Relaxed structures from a DFT study of F on Se's site in free-standing monolayer SnSe (puckered)

They can include metastable forms and reference structures, such as a clean host or a free molecule. Learned potentials proposed many of the starting structures, and made any amorphous part.

A slab (FSe49Sn50, charge +1), relaxed in rev-vdW-DF2:
100
Lattice="21.3365 0 0 0 21.9672 0 0 0 19" pbc="T T F"
Sn -0.001 0.123 7.955
Sn -0.001 4.518 8.015
Sn 4.284 0.091 8.063
Sn 8.544 0.075 8.115
Sn 12.792 0.075 8.116
Sn 17.053 0.09 8.063
Se 2.11 2.546 8.115
Se 19.222 2.55 8.115
Sn 4.286 4.489 8.085
Sn 8.548 4.49 8.112
Sn 12.789 4.491 8.112
Sn 17.048 4.491 8.085
Sn 0 8.903 8.111
Sn 4.254 8.896 8.129
Sn 17.082 8.898 8.13
Sn 0 13.272 8.142
Sn 0 17.658 8.102
Sn 4.261 17.667 8.149
Sn 17.076 17.668 8.149
Se 6.42 2.562 8.219
Se 14.916 2.562 8.22
Se 2.145 6.962 8.221
Se 19.191 6.962 8.221
Sn 8.523 8.882 8.181
Sn 12.813 8.882 8.182
Sn 4.27 13.284 8.166
Sn 8.531 13.274 8.205
Sn 12.805 13.275 8.206
Sn 17.067 13.284 8.167
Sn 8.539 17.664 8.174
Sn 12.798 17.664 8.174
Se 19.213 20.148 8.223
Se 2.12 20.151 8.224
Se 10.668 2.552 8.262
Se 6.365 6.91 8.268
Se 14.97 6.912 8.269
Se 10.668 6.975 8.274
Se 2.136 11.338 8.273
Se 6.423 11.35 8.305
Se 10.667 11.288 8.336
Se 19.199 11.338 8.274
Se 14.914 11.35 8.306
Se 2.142 15.727 8.267
Se 6.391 15.724 8.331
Se 10.668 15.737 8.333
Se 14.944 15.723 8.331
Se 19.194 15.727 8.267
Se 6.4 20.123 8.26
Se 10.668 20.095 8.274
Se 14.936 20.124 8.261
F 21.327 0.413 10.024
Se -0.001 4.779 10.735
Se 8.541 0.345 10.831
Se 12.796 0.345 10.832
Se 4.268 0.409 10.774
Se 17.068 0.411 10.774
Sn 2.212 2.395 10.813
Sn 19.123 2.396 10.813
Se 4.141 4.609 10.828
Se 17.193 4.612 10.829
Se 8.527 4.758 10.836
Se 12.809 4.759 10.836
Se 0 9.122 10.833
Se 4.26 9.14 10.848
Se 17.076 9.14 10.849
Se 0 17.927 10.811
Sn 6.423 2.299 10.938
Sn 14.913 2.299 10.938
Sn 2.099 6.7 10.934
Sn 19.237 6.701 10.934
Se 8.489 9.084 10.913
Se 12.847 9.086 10.914
Se 0 13.538 10.857
Se 4.262 13.528 10.885
Se 8.545 13.527 10.926
Se 12.79 13.526 10.927
Se 17.075 13.528 10.886
Se 8.511 17.942 10.888
Se 12.826 17.943 10.888
Se 4.2 18.001 10.869
Se 17.136 18 10.87
Sn 2.126 19.892 10.932
Sn 19.212 19.891 10.931
Sn 10.668 2.274 10.972
Sn 6.436 6.688 10.961
Sn 10.668 6.686 10.987
Sn 14.9 6.688 10.962
Sn 10.668 11.025 11.032
Sn 2.133 11.076 10.987
Sn 6.362 11.077 11.018
Sn 14.974 11.078 11.018
Sn 19.205 11.076 10.988
Sn 6.412 15.444 11.038
Sn 14.925 15.444 11.038
Sn 2.118 15.48 10.986
Sn 10.668 15.483 11.045
Sn 19.22 15.48 10.986
Sn 6.406 19.898 10.978
Sn 10.668 19.864 10.996
Sn 14.932 19.898 10.979

A slab (FSe49Sn50, net moment 1 μB), relaxed in rev-vdW-DF2:
100
Lattice="21.3365 0 0 0 21.9672 0 0 0 19" pbc="T T F"
Sn 21.326 0.118 7.952
Sn 4.287 0.086 8.106
Sn 17.047 0.08 8.089
Se 19.208 2.542 8.125
Sn 0.003 4.499 8.061
Sn 4.298 4.494 8.144
Sn 17.04 4.496 8.132
Sn 0.002 8.893 8.146
Sn 0.003 17.631 8.116
Sn 8.547 0.087 8.164
Sn 12.79 0.087 8.159
Se 2.125 2.533 8.15
Se 6.411 2.535 8.248
Se 14.927 2.533 8.237
Sn 8.54 4.494 8.171
Sn 12.799 4.493 8.167
Se 2.137 6.941 8.243
Se 19.203 6.941 8.239
Sn 4.265 8.885 8.178
Sn 8.559 8.888 8.22
Sn 12.781 8.888 8.218
Sn 17.074 8.885 8.175
Sn 0.002 13.258 8.173
Sn 4.295 13.269 8.191
Sn 8.522 13.281 8.235
Sn 12.815 13.281 8.234
Sn 17.045 13.268 8.188
Sn 4.258 17.673 8.182
Sn 8.548 17.666 8.207
Sn 12.788 17.662 8.203
Sn 17.079 17.667 8.172
Se 2.106 20.148 8.223
Se 19.221 20.132 8.196
Se 10.669 2.54 8.284
Se 6.387 6.909 8.298
Se 10.67 6.913 8.295
Se 14.949 6.912 8.296
Se 2.149 11.326 8.282
Se 6.421 11.308 8.311
Se 14.918 11.309 8.308
Se 19.191 11.326 8.28
Se 2.148 15.703 8.265
Se 6.389 15.725 8.336
Se 10.667 15.706 8.331
Se 14.943 15.718 8.331
Se 19.194 15.704 8.262
Se 6.407 20.106 8.274
Se 10.668 20.088 8.29
Se 14.928 20.104 8.264
Se 10.666 11.297 8.353
F 21.274 0.399 10.033
Se 4.256 0.362 10.818
Se 17.09 0.357 10.799
Sn 2.171 2.348 10.843
Sn 19.191 2.326 10.816
Se 0 4.731 10.779
Se 0.001 17.89 10.823
Se 8.533 0.337 10.876
Se 12.81 0.336 10.871
Se 4.136 4.597 10.879
Se 17.203 4.595 10.866
Se 8.522 4.729 10.891
Se 12.824 4.725 10.888
Sn 19.243 6.686 10.949
Se 0.001 9.112 10.865
Se 4.254 9.116 10.893
Se 8.507 9.073 10.944
Se 12.831 9.078 10.942
Se 17.085 9.116 10.889
Se 0.001 13.526 10.882
Se 4.268 13.507 10.908
Se 12.816 13.528 10.949
Se 17.071 13.507 10.904
Se 8.521 17.926 10.92
Se 12.82 17.926 10.915
Se 4.168 18.011 10.895
Se 17.168 18.008 10.883
Sn 2.074 19.925 10.928
Sn 19.262 19.928 10.906
Sn 6.398 2.285 10.964
Sn 10.673 2.265 10.99
Sn 14.95 2.284 10.953
Sn 14.949 6.647 10.986
Sn 2.092 6.689 10.953
Sn 6.405 6.657 10.988
Sn 10.674 6.659 11.008
Sn 10.672 11.013 11.048
Sn 2.129 11.08 10.994
Sn 6.368 11.061 11.023
Sn 14.971 11.062 11.02
Sn 19.209 11.08 10.992
Se 8.52 13.531 10.95
Sn 2.126 15.484 10.982
Sn 6.389 15.46 11.041
Sn 10.668 15.467 11.042
Sn 14.948 15.458 11.036
Sn 19.212 15.484 10.979
Sn 6.394 19.886 10.987
Sn 10.671 19.858 11.009
Sn 14.947 19.885 10.978

A slab (FSe49Sn50, charge -1), relaxed in r2SCAN+rVV10:
100
Lattice="20.8404 0 0 0 22.4615 0 0 0 19" pbc="T T F"
Se 2.188 20.489 7.733
Sn 4.264 22.425 7.685
Sn 8.377 0.047 7.891
Sn 8.343 4.546 7.939
Sn 4.13 4.552 7.927
Sn 4.157 13.508 7.931
Sn 8.371 17.948 7.88
Sn 4.188 17.971 7.873
Sn 20.794 18.014 7.904
Sn 0.227 0.023 7.961
Sn 12.555 0.037 7.996
Se 2.092 2.678 8.024
Sn 12.547 4.557 8.033
Sn 4.141 9.005 7.97
Sn 8.339 9.032 7.991
Sn 12.545 8.995 8.045
Sn 20.822 9.001 8.035
Sn 8.347 13.509 7.955
Sn 12.531 13.491 7.993
Sn 16.676 13.515 8.03
Sn 20.826 13.521 7.985
Sn 12.528 18.011 7.957
Sn 16.692 18.069 8.039
Sn 16.78 0.059 8.09
Se 6.244 2.684 8.081
Sn 20.803 4.424 8.056
Sn 16.698 9 8.073
Se 6.299 16.073 8.125
Se 2.058 16.154 8.136
Se 6.316 20.598 8.068
Se 10.438 2.696 8.211
Sn 16.811 4.394 8.185
Se 6.248 7.171 8.225
Se 10.456 11.621 8.219
Se 2.066 11.652 8.223
Se 6.247 11.65 8.192
Se 10.456 16.11 8.184
Se 18.728 16.135 8.23
Se 14.624 16.178 8.232
Se 10.448 20.645 8.172
Se 14.609 2.674 8.344
Se 2.057 7.139 8.251
Se 14.635 7.108 8.313
Se 18.755 7.15 8.348
Se 10.427 7.155 8.257
Se 14.605 11.63 8.293
Se 18.749 11.648 8.276
Se 14.617 20.639 8.29
Se 18.867 20.736 8.445
Se 18.85 2.477 8.638
Se 4.134 0.334 10.345
Sn 1.558 1.423 10.408
Sn 1.989 20.486 10.395
Se 8.293 0.427 10.545
Se 0.045 18.434 10.549
Se 4.164 18.382 10.518
Se 8.324 18.374 10.533
Se 4.148 4.845 10.598
Se 8.292 4.877 10.611
Se 4.172 9.424 10.623
Se 8.329 9.43 10.646
Se 0.015 13.932 10.637
Se 4.159 13.938 10.58
Se 8.336 13.891 10.607
Se 12.518 13.916 10.643
Se 12.457 18.366 10.617
Se 12.449 0.411 10.659
Sn 6.14 2.272 10.728
Se 0.05 4.874 10.71
Se 12.483 4.922 10.698
Se 0.018 9.422 10.693
Se 12.504 9.39 10.702
Se 16.681 9.415 10.732
Se 16.683 13.931 10.689
Se 16.666 18.392 10.703
Sn 6.209 20.228 10.748
Se 16.52 0.36 10.769
Se 16.696 4.894 10.812
Sn 2.088 15.843 10.814
Sn 6.222 15.821 10.799
Sn 10.381 20.244 10.832
Sn 10.355 2.281 10.867
Sn 2.086 6.715 10.918
Sn 6.179 6.72 10.882
Sn 10.374 6.759 10.912
Sn 2.1 11.291 10.89
Sn 6.245 11.299 10.86
Sn 10.414 11.289 10.886
Sn 18.773 11.28 10.94
Sn 10.416 15.756 10.857
Sn 14.605 15.808 10.9
Sn 18.777 15.802 10.893
Sn 14.564 20.212 10.945
Sn 14.5 2.269 10.998
Sn 18.837 6.719 11.009
Sn 14.612 6.76 10.976
Sn 14.587 11.261 10.955
Sn 18.81 20.308 11.071
F 19.759 0.263 11.2
Sn 18.663 2.014 11.315

A slab (FSe49Sn50, charge -1), relaxed in rev-vdW-DF2:
100
Lattice="21.3365 0 0 0 21.9672 0 0 0 19" pbc="T T F"
Sn 4.365 0.058 7.838
Se 2.234 20.027 7.77
Sn 8.568 0.091 8.013
Se 2.148 2.536 8.039
Sn 4.252 4.482 8.028
Sn 8.555 4.499 8.048
Sn 4.248 13.252 8.046
Sn 4.286 17.617 7.986
Sn 8.569 17.604 8.013
Sn 21.302 17.67 8.012
Sn 0.242 0.054 8.131
Sn 12.831 0.085 8.096
Se 6.408 2.552 8.056
Sn 21.308 4.393 8.131
Sn 12.832 4.498 8.103
Sn 17.091 8.833 8.144
Sn 21.325 8.838 8.123
Sn 4.242 8.854 8.072
Sn 8.531 8.878 8.065
Sn 12.822 8.866 8.115
Se 6.372 11.321 8.145
Sn 12.827 13.231 8.079
Sn 8.527 13.253 8.05
Sn 17.081 13.262 8.12
Sn 21.322 13.268 8.087
Se 2.107 15.734 8.118
Se 6.444 15.657 8.097
Se 10.688 15.697 8.137
Sn 12.825 17.654 8.071
Sn 17.092 17.715 8.143
Se 6.439 20.099 8.062
Se 10.684 20.117 8.137
Sn 17.141 0.086 8.154
Se 10.679 2.562 8.161
Sn 17.148 4.398 8.218
Se 2.106 6.908 8.194
Se 6.389 6.939 8.166
Se 10.663 6.932 8.175
Se 14.973 6.893 8.237
Se 2.106 11.32 8.169
Se 10.708 11.29 8.153
Se 14.956 11.304 8.208
Se 19.2 11.322 8.209
Se 14.969 15.749 8.188
Se 19.186 15.725 8.182
Se 14.941 20.116 8.227
Se 14.936 2.546 8.25
Se 19.204 6.901 8.267
Se 19.271 20.185 8.367
Se 19.252 2.422 8.514
Sn 1.991 20.158 10.46
Se 4.257 0.3 10.558
Sn 1.749 1.589 10.576
Se 8.514 0.352 10.717
Se 4.259 4.678 10.731
Se 8.539 13.492 10.743
Se 4.239 13.551 10.748
Se 4.305 17.866 10.68
Se 8.524 17.901 10.721
Se 0.031 17.986 10.705
Se 12.758 0.341 10.805
Sn 6.348 2.302 10.761
Se 0.039 4.679 10.827
Se 8.497 4.717 10.761
Se 12.768 4.759 10.812
Se 0.008 9.128 10.83
Se 4.262 9.137 10.775
Se 12.795 9.122 10.817
Se 17.077 9.132 10.848
Se 8.518 9.15 10.764
Se 0.004 13.549 10.79
Se 12.807 13.521 10.779
Se 17.088 13.548 10.828
Sn 2.126 15.53 10.838
Sn 6.314 15.542 10.824
Se 12.752 17.891 10.78
Sn 6.372 19.802 10.781
Sn 10.634 19.854 10.847
Se 16.928 0.309 10.873
Sn 10.622 2.285 10.873
Se 17.051 4.731 10.907
Sn 2.121 6.59 10.906
Sn 6.32 6.633 10.88
Sn 10.634 6.687 10.884
Sn 14.934 11.049 10.921
Sn 2.134 11.07 10.883
Sn 6.39 11.084 10.862
Sn 10.635 11.101 10.873
Sn 19.215 11.065 10.921
Sn 10.653 15.413 10.854
Sn 14.959 15.487 10.9
Sn 19.226 15.506 10.893
Se 17.039 17.915 10.853
Sn 14.891 19.807 10.935
Sn 14.86 2.294 10.957
Sn 19.265 6.592 10.978
Sn 14.941 6.677 10.95
Sn 19.233 19.939 11.053
F 20.27 0.275 11.174
Sn 19.104 2.07 11.23

A slab (FSe49Sn50, charge -2, net moment 1 μB), relaxed in r2SCAN+rVV10:
100
Lattice="20.8404 0 0 0 22.4615 0 0 0 19" pbc="T T F"
Sn 8.3 9.031 7.421
Sn 8.375 0.017 7.539
Sn 0.014 4.415 7.54
Sn 4.066 4.386 7.535
Sn 8.332 4.514 7.484
Sn 12.554 4.507 7.496
Sn 16.68 4.535 7.49
Sn 0.002 9.006 7.496
Sn 4.147 9.003 7.451
Sn 16.694 9.014 7.48
Sn 12.477 9.082 7.458
Sn 12.49 13.441 7.452
Sn 4.119 13.611 7.495
Sn 8.258 13.608 7.473
Sn 8.372 17.898 7.503
Sn 4.029 18.164 7.52
Sn 4.193 22.368 7.524
Sn 12.567 0.03 7.615
Se 10.417 11.576 7.64
Sn 16.684 13.549 7.564
Sn 20.836 13.592 7.556
Sn 12.535 17.972 7.569
Se 6.256 2.641 7.746
Se 18.713 2.683 7.735
Se 6.207 7.119 7.668
Se 2.077 7.151 7.729
Se 10.392 7.189 7.672
Se 14.591 7.205 7.7
Se 14.644 11.623 7.727
Se 2.061 11.701 7.734
Se 6.176 11.728 7.677
Se 6.385 16.002 7.707
Sn 16.709 18.084 7.703
Se 2.258 20.399 7.656
Se 10.449 2.666 7.768
Se 14.605 2.653 7.841
Se 18.788 7.131 7.751
Se 18.777 11.691 7.764
Se 10.488 16.071 7.765
Se 14.59 16.119 7.762
Se 1.972 16.275 7.847
Sn 20.72 18.194 7.756
Se 6.342 20.582 7.795
Se 10.461 20.641 7.807
Sn 16.81 22.361 7.792
Se 2.021 2.489 7.918
Se 18.742 16.173 7.903
Se 14.604 20.594 7.936
Se 18.761 20.598 8.515
Sn 20.759 0.163 9.758
Se 8.328 4.942 10.127
Se 16.662 4.947 10.143
Se 12.484 4.997 10.132
Se 4.161 9.415 10.102
Se 8.271 9.421 10.067
Se 12.502 9.387 10.122
Se 16.708 9.394 10.14
Se 12.49 13.74 10.108
Se 8.369 13.779 10.148
Se 4.287 0.347 10.198
Se 8.378 0.447 10.192
Se 0.022 4.893 10.187
Se 4.146 4.877 10.167
Se 0.019 9.414 10.154
Se 0.013 13.902 10.226
Se 4.143 13.946 10.154
Se 16.669 13.871 10.237
Se 4.3 18.241 10.185
Se 8.411 18.302 10.167
Se 12.462 18.341 10.244
Se 12.511 0.446 10.264
Sn 6.215 6.781 10.333
Sn 10.404 6.846 10.338
Sn 6.231 11.307 10.334
Sn 10.379 11.333 10.301
Sn 1.978 20.478 10.317
Se 16.637 0.487 10.396
Sn 6.284 2.279 10.409
Sn 10.443 2.316 10.436
Sn 18.805 2.268 10.4
Sn 18.772 6.747 10.414
Sn 2.084 6.753 10.394
Sn 14.593 6.847 10.361
Sn 14.576 11.236 10.387
Sn 2.093 11.285 10.384
Sn 18.774 11.266 10.413
Sn 10.429 15.6 10.418
Sn 14.582 15.744 10.428
Sn 6.199 15.85 10.362
Se 16.467 18.123 10.351
Se 0.015 18.409 10.45
Sn 14.599 2.341 10.517
Sn 18.752 15.733 10.537
Sn 2.079 15.829 10.486
Sn 6.29 20.12 10.451
Sn 10.414 20.221 10.455
Sn 2.148 2.08 10.564
Sn 14.556 20.139 10.577
Sn 18.652 20.003 11.141
F 20.073 21.716 11.579

A slab (FSe49Sn50, charge -2, net moment 1 μB), relaxed in rev-vdW-DF2:
100
Lattice="21.3365 0 0 0 21.9672 0 0 0 19" pbc="T T F"
Sn 4.237 0.004 7.533
Sn 8.552 0.068 7.535
Sn 4.177 4.363 7.548
Sn 12.862 4.443 7.517
Sn 8.529 4.465 7.506
Sn 17.087 4.468 7.502
Sn 4.256 8.854 7.498
Sn 8.524 8.854 7.454
Sn 12.775 8.908 7.488
Sn 17.062 8.877 7.512
Sn 21.333 8.861 7.53
Se 10.671 11.299 7.526
Sn 12.779 13.245 7.489
Sn 4.246 13.32 7.519
Sn 8.467 13.338 7.495
Sn 8.542 17.611 7.512
Sn 4.136 17.782 7.522
Sn 12.854 0.081 7.597
Se 6.406 2.516 7.61
Se 10.7 2.534 7.616
Se 19.147 2.573 7.615
Sn 21.327 4.383 7.555
Se 2.128 6.927 7.598
Se 6.371 6.893 7.554
Se 10.654 6.927 7.56
Se 19.217 6.928 7.618
Se 14.927 6.983 7.575
Se 14.962 11.321 7.595
Se 2.126 11.355 7.61
Se 6.348 11.364 7.561
Se 19.22 11.351 7.632
Sn 0.001 13.318 7.589
Sn 17.075 13.296 7.578
Se 6.497 15.646 7.576
Se 10.715 15.697 7.597
Se 14.974 15.735 7.628
Sn 12.849 17.651 7.571
Se 2.253 19.957 7.564
Se 6.446 20.086 7.622
Se 10.696 20.116 7.642
Se 14.959 2.501 7.703
Se 2.051 15.784 7.708
Sn 17.162 17.764 7.722
Sn 21.266 17.788 7.733
Se 14.964 20.093 7.744
Se 2.076 2.409 7.794
Se 19.2 15.729 7.753
Sn 17.228 21.948 7.755
Se 19.275 20.132 8.384
Sn 21.284 0.206 9.637
Se 8.491 9.116 10.148
Se 8.566 0.36 10.24
Se 4.238 4.69 10.24
Se 8.535 4.745 10.208
Se 12.789 4.781 10.208
Se 17.064 4.762 10.206
Se 0.019 9.134 10.237
Se 4.273 9.126 10.204
Se 12.791 9.117 10.2
Se 17.077 9.133 10.222
Sn 10.636 11.118 10.23
Se 12.76 13.428 10.193
Se 4.267 13.535 10.227
Se 8.55 13.468 10.213
Se 4.341 17.856 10.233
Se 8.577 17.873 10.226
Se 4.356 0.3 10.254
Se 12.807 0.349 10.304
Sn 6.432 2.277 10.317
Sn 10.687 2.299 10.328
Sn 19.263 2.266 10.328
Se 0.004 4.74 10.252
Sn 2.127 6.655 10.308
Sn 6.373 6.659 10.263
Sn 10.672 6.707 10.272
Sn 14.942 6.712 10.282
Sn 19.203 6.656 10.328
Sn 2.148 11.072 10.313
Sn 6.4 11.079 10.267
Sn 14.909 11.051 10.302
Sn 19.206 11.065 10.332
Se 0.016 13.512 10.307
Se 17.068 13.489 10.295
Sn 10.649 15.386 10.303
Sn 14.93 15.445 10.333
Sn 6.348 15.543 10.278
Se 12.784 17.897 10.289
Sn 6.409 19.786 10.33
Sn 10.671 19.843 10.341
Sn 2.032 20.046 10.271
Se 17.056 0.38 10.423
Sn 14.971 2.295 10.419
Sn 19.208 15.431 10.444
Sn 2.15 15.49 10.399
Se 16.897 17.722 10.407
Sn 14.912 19.816 10.444
Sn 2.178 2.138 10.481
Se 0.012 17.907 10.464
Sn 19.117 19.62 11.066
F 20.608 21.305 11.546
